First-principles data

Fe3SnGe (space group No. 166) by PBEsol → lowest optical phonon frequency at Γ (imaginary shown as negative) 101.9 cm-1
Pt2CuAl (space group No. 123), Ge replacing Pt (GePt), 1 out of 16 by LDA → near-Fermi-level density of states (DOS, window half-width ≈ 0.4 eV) 0.281 states/eV per atom
magnesium hexafluorotitanate (space group No. 148), Ga replacing Ti (GaTi), 1 out of 4 by r2SCAN → total spin magnetic moment of the cell 1 μB, highest spin moment of any atom 0.141 μB
Sc2Zr2Ag (space group No. 139), (110) face, 4.5 Å thick layer by r²SCAN+D3(BJ) → vacuum work function 3.50 eV
Nb6CN2 (space group No. 162) by HSE06 → calculated band-gap energy 0.00 eV
MnRu7Si4 (space group No. 8), intermediate defect pair by PBEsol → lattice parameter along the a axis 10.54 Å, lattice parameter b 7.882 Å, unit cell dimension c 9.065 Å, shortest Mn···Mn pair distance d_min 3.837 Å
MoW4Al (space group No. 12) by SevenNet-0 (machine-learned potential) → G_H 33.64 GPa, isotropic Young's modulus in the Voigt–Reuss–Hill (VRH) scheme 96.97 GPa, ω_max(Γ) of the simulation cell 299.3 cm-1, mixing energy relative to Mo5Al and W5Al in the C2/m structure -10.15 meV per atom, polycrystalline Poisson's ratio ν (Hill average) 0.441, longitudinal sound velocity v_l (polycrystalline) 4.635 km/s
Rb3NbS2Te2 (space group No. 42) by HSE06 → bulk modulus 12 GPa
MgAg2SiS4 (space group No. 121) by HSE06 → calculated largest spacing between adjacent energy levels near the Fermi level 2.639 eV, calculated ε(lowest unoccupied) − ε(highest occupied) 2.639 eV
Sc2Hf2Ir3 (space group No. 166) by r2SCAN → near-Fermi-level density of states (DOS, window half-width ≈ 0.4 eV) 0.340 states/eV per atom
Ti9Ta2Pd16 (space group Fmm2), far pair by HSE03 (remark: doubtful: it includes the strain energy of another functional's geometry) → pair interaction energy E_int (negative values indicate attraction) 0.079 eV
W3B2 (space group No. 127) by PBEsol → lowest optical phonon frequency at Γ (imaginary shown as negative) 106.1 cm-1
dihafnium sulfide (space group No. 194), La replacing Hf (LaHf), 1 out of 16 by r2SCAN → near-Fermi-level density of states (DOS, window half-width ≈ 0.4 eV) 0.377 states/eV per atom
Sr2Zn4GeSi3 (space group No. 115), neutral O in an interstitial position (O_i), 30-atom simulation cell, with respect to the elemental phases by PBEsol → defect formation energy -2.99 eV
VPtB (space group No. 63) by SevenNet-0 (machine-learned potential) → mean atomic volume 11.5 Å³ per atom
LaPt2PdSi2 (space group No. 164), (11-20) face, 10.5 Å thick layer by SG4 → near-Fermi-level density of states (DOS, window half-width ≈ 0.2 eV) 0.491 states/eV per atom
plumboselite (Pb3SeO5) (space group No. 36), nanosheet, layer count 1 by HSE06 (remark: doubtful: it includes the strain energy of another functional's geometry) → ΔH_f -0.98 eV/atom
ScZrPtPd (space group No. 216), (110) face, 4.6 Å thick layer by PBEsol → calculated band-gap energy 0.00 eV
MgYAu2 (space group No. 123), neutral Au vacancy (VAu), 32-atom simulation cell by WC → near-Fermi-level density of states (DOS, window half-width ≈ 0.4 eV) 0.538 states/eV per atom
Ni2Ag2In5Bi (space group P3m1), Ga substituting for In (6-fold site), 1 in 15 by r2SCAN → near-Fermi-level density of states (DOS, window half-width ≈ 0.4 eV) 0.412 states/eV per atom
BaSrCu6O8 (space group No. 71) by PBEsol (remark: doubtful) → aggregate shear-wave velocity V_S 2.595 km/s, Debye temperature from elastic constants 359.7 K
Ta4Au (space group No. 69), (010) face, 9.0 Å thick layer by PBEsol → surface energy per unit area 2.28 J m-2
W6Mo (space group No. 139), (100) face, 4.7 Å thick layer by PBEsol → near-Fermi-level density of states (DOS, window half-width ≈ 0.2 eV) 1.244 states/eV per atom
Co3Ni5 (space group P2/m), neutral Ni vacancy (site 3 of 3), 32-atom cell, Ni-rich by PBEsol → defect formation energy 1.87 eV
SrMn2F6 (space group No. 162) by optB88-vdW → electron effective mass 0.53 mₑ
CdHg2SeTe2 (space group Imm2), (100) surface, 11.3 Å film by HISS+SOC → calculated band-gap energy 1.26 eV
Ti4In2C (space group No. 141), (001) face, 12.7 Å thick layer by HSE12s → near-Fermi-level density of states (DOS, window half-width ≈ 0.2 eV) 0.717 states/eV per atom
Au5Zn4Ge (space group No. 123) by vdW-DF → near-Fermi-level density of states (DOS, window half-width ≈ 0.2 eV) 0.230 states/eV per atom
Pd3In (space group P63/mmc), (0001) surface, 15.9 Å film by r²SCAN+rVV10 → surface energy per unit area 1.62 J m-2
Ga4AlN5 (space group Imm2) by r2SCAN → lattice parameter along the a axis 3.163 Å, lattice parameter b 15.82 Å, unit cell dimension c 4.470 Å
NbSn3S8 (space group No. 12) by r²SCAN+D3(BJ) → ΔH_f -0.72 eV/atom
NaCd2InS4 (space group I-42m), neutral Na-on-In antisite, 32-atom cell by r2SCAN → average outward displacement of the defect's nearest neighbors 0.213 Å, largest displacement of a host atom 0.217 Å